Computed values

formula & symmetry & theory & E_f [eV atom⁻¹] \\
\hline
Mn2SeO4 & Fddd & PBE+U & -1.42 \\